{"compound": "clean (0001) facet of Ru", "system": "reaction Ru(dmbd)(CO)3 → C9H9O3Ru* + H* (by C-H scission; Ru(dmbd)(CO)3 = tricarbonyl(2,3-dimethylbutadiene)ruthenium) at a full inhibitor layer of pyridine (bound by pyridine → pyridine*; 2.5 per nm²), 1.57 nm² supercell", "method": "r2SCAN+rVV10", "transition-state C–H distance (reacting atoms) [Å]": 1.49, "transition-state H–Ru distance (reacting atoms) [Å]": 1.64, "transition-state C–Ru distance (reacting atoms) [Å]": 2.19}